Computed values

r²SCAN run on strontium peroxide (SrO₂) in C2/c finished: VB1–VB2 splitting = 0.00 eV
HSE run on InPSe₂S₂ in C2 finished: calculated smallest direct band-gap energy E_g,dir = 3.04 eV, calculated E_g^SOC = 2.73 eV
r2SCAN+rVV10 shifted to the HSE06 gap run on C₈H₉N₃O in P1̄ finished: RI (long-wavelength limit) = 1.83, high-frequency dielectric constant ε_∞ = 3.36, refractive index at 589 nm = 1.94, optical birefringence (λ → ∞) = 0.599, birefringence at 589 nm = 0.808, energy at which direct absorption first reaches 1 per micrometre = 3.05 eV
r2SCAN+rVV10 run on ordered Hg₀.₅Cd₀.₅Br in R3̄m finished: ΔH_f = -0.71 eV/atom
r2SCAN+rVV10 shifted to the HSE06 gap run on BaSrAg₂P₂ in P3̄m1 finished: refractive index at 589 nm (E ⊥ c) = 4.26, index of refraction along c at a wavelength of 589 nm = 3.88
r2SCAN+rVV10 run on LaAtCl₂ in P2₁/m finished: shortest La–Cl bond length = 2.95 Å, shortest La–At bond length = 3.41 Å
r²SCAN run on Hf8In2C3N3 in P-3m1 finished: mean interband ε″ (800–2500 nm) = 34
HSE run on CuPdP₂O₇ in C2/c finished: largest unsigned sphere-projected magnetic moment among copper sites = 0.78 Bohr magnetons
r²SCAN run on MnPtGa in P6̄m2 finished: DOS at E_F with SOC = 0.37 per eV per atom
r2SCAN shifted to the HSE06 gap run on CsKPbO₃ in Cmcm finished: calculated E_onset − E_g = 0.20 eV, energy at which direct absorption first reaches 10 per micrometre = 3.41 eV, direct absorption coefficient at 589 nm = 0.00 per μm, ideal PCE at 0.5 μm absorber thickness (direct transitions only) = 5.8 %
r2SCAN+rVV10 run on Ta2PtSe4S2 in C2/m finished: cell volume per atom = 21.5 Å³ per atom
r²SCAN run on YSc₄Se₅ in Immm finished: occupation n_4d per Y atom = 2.3, occupation n_3d per Sc atom = 2.0, mean energy of the filled scandium 3d states measured from the Fermi level = -3.17 eV, occupation n_4p per Se atom = 4.7, mean energy of the filled selenium 4p states measured from the Fermi level = -5.32 eV
r2SCAN+rVV10 run on TlTcHBr6 in P1 finished: density of states effective mass for electrons = 7.2 m0, effective conduction band density of states (300 K) = 4.9e+20 per cm³, energy of the next same-spin conduction band above the lowest conduction band = 0.09 eV, hole effective mass m_h* = 6.0 m0, valence-band density-of-states effective mass = 7.4 m0, valence-band effective DOS at 300 K = 5e+20 per cm³
r²SCAN run on TaNb₆Mo in Cmmm finished: mean Bader atomic volume of tantalum = 18.9 Å³, mean Bader atomic volume of niobium = 17.1 Å³, mean Bader atomic volume of molybdenum = 19.6 Å³
r2SCAN+rVV10 shifted to the HSE06 gap run on C₁₀H₆O₄ in Fdd2 finished: RI (long-wavelength limit) = 1.86, high-frequency dielectric constant ε_∞ = 3.46, refractive index at 589 nm = 1.96, optical birefringence (λ → ∞) = 0.432, birefringence at 589 nm = 0.531, V-number = 9.8
r²SCAN run on KCd₄V₃O₁₂ in Cc finished: elastic stiffness C11 = 144 GPa, elastic stiffness C12 = 58.8 GPa, elastic stiffness C13 = 73.8 GPa, elastic stiffness C22 = 149 GPa, elastic stiffness C23 = 67.4 GPa, elastic stiffness C33 = 142 GPa